We ran r2SCAN meta-GGA on RhGe<sub>4</sub> (space group P3<sub>1</sub>21) and found that its energy of formation is -0.1 eV/atom.
When Rb<sub>2</sub>TiClBr<sub>5</sub> (space group I4mm) is calculated with PET-OMAD-S (machine-learned potential), the energy of formation is -1.7 eV/atom.
We ran r2SCAN meta-GGA on Sc<sub>4</sub>AsSb<sub>2</sub>Bi (space group P2/m) (remark: doubtful: it includes the strain energy of another functional's geometry) and found that its energy of formation is -1.1 eV/atom.
When Nb8Ru3Zn (space group P4/mmm) is calculated with BEEF-vdW, the energy of formation is -0.1 eV/atom.
We ran r2SCAN meta-GGA on RuCuZn<sub>2</sub> (space group P4/mmm) and found that its energy of formation is -0.1 eV/atom.
We ran MS-B86bl on Nb<sub>3</sub>CrAl<sub>2</sub>B<sub>2</sub> (space group P3m1) and found that its energy of formation is -0.3 eV/atom.
We ran MS-B86bl on Ag2AlCl6Na (space group Fm-3m) and found that its energy of formation is -0.9 eV/atom.
We ran SCAN on PbH3F (space group Pnma) (remark: doubtful: it includes the strain energy of another functional's geometry) and found that its energy of formation is -0.3 eV/atom.
When MnFe<sub>4</sub>PdPt<sub>2</sub> (space group Pmmm) is calculated with r2SCAN meta-GGA (remark: doubtful: it includes the strain energy of another functional's geometry), the energy of formation is -0.2 eV/atom.
When InAlBSb<sub>3</sub> (space group Cm) (Cm atomic arrangement with 57% mixed pairs) is calculated with DFT (PBEsol), the energy of formation is 0.2 eV/atom.
In the lab, U3Si (I4/mcm) shows a formation enthalpy of -22 kcal/mol (298 K). We ran HSE06 hybrid DFT on triuranium silicide (U<sub>3</sub>Si) (space group Pm-3m) (remark: doubtful: it includes the strain energy of another functional's geometry) and found that its energy of formation is -0.2 eV/atom.
When InGaAl2N3P (space group #44) is calculated with SCAN (remark: doubtful: it includes the strain energy of another functional's geometry), the energy of formation is -0.6 eV/atom.